| Crystal | Symmetry | Theory | Result |
|---|---|---|---|
| BeZnO₂ | No. 122 | Boltzmann equation in r2SCAN | coherence fraction κ_C/(κ_P + κ_C) at 300 K from r2SCAN BTE calculations 1.14 %; ratio of κ_L in the most conductive direction to that in the least conductive at 300 K (Boltzmann transport, r²SCAN) 1.20; lattice thermal conductivity along the least conductive direction at 300 K (BTE, r2SCAN) 23.46 W/(m·K); mean ratio of phonon line width to phonon frequency at 300 K (DFT-BTE, r2SCAN) 0.89 %; κ_l,avg at T = 300 K (r²SCAN) 26.6 W/(m·K) |
| Sc₅SiSe₅ | No. 12 | r2SCAN | phonon-limited resistivity at 300 K along the most conductive direction (r2SCAN, with any spin-orbit correction) 24.59 μΩ-cm |
| PtY₄Te | No. 62 | G0W0 from r2SCAN | excited-electron lifetime at 2 eV from one-shot GW 3.33 fs; hot-electron inelastic mean free path at 2 eV calculated with G0W0 0.6 nm; hot-electron inelastic mean free path at 5 eV calculated with G0W0 0.2 nm; G0W0 quasiparticle lifetime of holes 2 eV below the Fermi level 1.9 fs; inelastic scattering length of holes at 2 eV in the G0W0 approximation 0.7 nm |
| Sc₃YO₆ | No. 11 | r2SCAN | bulk modulus 182 GPa |